DFT results

[PET-OMat-S (machine-learned potential)] AlTiN (I4̄m2), neutral Ti antisite on the Al site, 30-atom cell, from the pure elements: formation energy = -1.58 eV